{"compound": "Ti3ZrS2O6", "space_group": "C2/m", "method": "MACE-MPA-0+D3(BJ) (machine-learned potential)", "remark": "doubtful: the cell and its end members may not have kept one structure", "enthalpy of mixing ΔH_mix from the Cmmm end members ZrTi3O8 and ZrTi3S8 [meV per atom]": 143.7}